Computed values

- alpha-Al2O3 in R-3c, Ag on Al's site, charge -2, Ag relaxed off the site: GGA-PBEsol on-site IFC of Ag (softest axis) 4.7 eV/Å², on-site force constant of Ag along the intermediate principal axis 17.8 eV/Å², largest eigenvalue of the on-site force-constant matrix of Ag 17.8 eV/Å²